Simulation summary

At the r²SCAN level, layered hexagonal (held flat) GaN with Mg on 8.33% of the cation sites and Ge on 8.33% of the cation sites (stress-free, one quasi-random Ga40Mg4Ge4N48 cell) (remark: not checked against measurements) shows a lattice constant a of 3.322 Å and a lattice constant c of 4.670 Å.

According to LDA, rock salt GaN with Li on 4.17% of the cation sites and P on 4.17% of the cation sites (stress-free, one quasi-random Ga44Li2P2N48 cell) (remark: not checked against measurements) has a lattice constant a of 4.185 Å.